WC gives AuSn2 (Fm-3m, cubic) a DOS near EF (about ±0.2 eV) of 0.534 states/eV per atom and a mean Fermi speed of 9.612 10⁵ m/s.

r²SCAN gives Ti2ZrCN2 (I4mm, tetragonal) a DOS near EF (about ±0.2 eV) of 0.327 states/eV per atom.

r²SCAN+SOC gives a thin (110)-oriented layer of PtGa (approx. thickness 10 Å, Ge instead of the outermost Ga) a DOS near EF (about ±0.2 eV) of 0.367 states/eV per atom.

revPBE gives WAl5(10-10) (P6_322, hexagonal) (thickness t = 8.5 Å) a DOS near EF (about ±0.2 eV) of 0.493 states/eV per atom.